First-principles data

Crystal & Symmetry & Case & lab value & Method & Remark & Formation enthalpy [eV/atom] \\
\hline
Al$_{4}$P$_{3}$As & R3m & - & - & GGA-PBE & - & -0.59 \\
HfZrP$_{2}$Cl$_{2}$ & Pm & atomically thin sheet, 1 layer & - & LDA & doubtful: it includes the strain energy of another functional's geometry & -1.17 \\
Sc$_{6}$InGaN$_{8}$ & Immm & - & - & PET-OMat-S (machine-learned potential) & - & -1.41 \\
BeGePAs & R3m & - & - & GGA-PBEsol & - & -0.15 \\
SnPbGe$_{6}$Te$_{8}$ & Cm & - & - & revPBE & doubtful: it includes the strain energy of another functional's geometry & -0.14 \\
Zr3TiRe8 & P3m1 & - & - & GGA-PBEsol & - & -0.30 \\
Pt$_{2}$Bi$_{3}$Sb & R-3 & - & - & r²SCAN & doubtful: it includes the strain energy of another functional's geometry & -0.31 \\
GeBi$_{2}$Te$_{4}$ & R-3m & - & formation enthalpy = -114 kJ/mol & LDA & doubtful: it includes the strain energy of another functional's geometry & -0.16 \\
A15 Nb$_{3}$Pt & Pm-3n & - & - & GGA-PBE & - & -0.42 \\
B2 PdAl & Pm-3m & - & PdAl (phase not stated): formation enthalpy = -39 kcal/mol, or -0.846 eV/atom (298 K) & r²SCAN & doubtful: it includes the strain energy of another functional's geometry & -0.89 \\
α-HfNCl & - & atomically thin sheet, 1 layer & - & r2SCAN+rVV10 & doubtful: it includes the strain energy of another functional's geometry & -2.19 \\
Ti$_{4}$Co$_{4}$Sb$_{3}$As & P-43m & - & - & GGA-PBEsol & - & -0.74 \\
Al$_{4}$C$_{2}$Si & R-3m & - & - & PBE+D4 & doubtful: it includes the strain energy of another functional's geometry & 0.02 \\
ZrTi$_{3}$S$_{2}$O$_{6}$ & C2/m & - & - & GGA-PBE & - & -2.46 \\
AlIn$_{3}$P$_{2}$As$_{2}$ & P1 & - & - & GGA-PBE & - & -0.31 \\
CaPbTi$_{2}$O$_{6}$ & Pmm2 & - & - & r²SCAN & doubtful: it includes the strain energy of another functional's geometry & -3.01 \\
Ti$_{2}$ZrCN$_{2}$ & I4/mmm & - & - & PET-OMAD-S (machine-learned potential) & - & -1.55 \\
Fe$_{3}$Ni$_{2}$ & C2/m & - & - & GGA-PBEsol & - & 0.03 \\
Ge$_{5}$SSe$_{2}$Te$_{2}$ & R3m & - & - & SevenNet-0 (machine-learned potential) & - & -0.17 \\
PtNiGeSi & Pmc2$_{1}$ & - & - & LDA & doubtful: it includes the strain energy of another functional's geometry & -0.51 \\
In2SeS & Pm & sheet, 1 layer & - & PET-MAD-S 1.6+D3(BJ) (machine-learned potential) & - & -0.65 \\
ZrMo$_{2}$S$_{6}$ & Cm & atomically thin sheet, 1 layer & - & PET-MAD-S 1.6 (machine-learned potential) & doubtful: it includes the strain energy of another functional's geometry & -1.14 \\
Hf3S5Se & R3 & - & - & r²SCAN & doubtful: it includes the strain energy of another functional's geometry & -1.78 \\
NaLiNb$_{2}$O$_{6}$ & R3 & - & - & MACE-MPA-0 (machine-learned potential) & - & -2.60 \\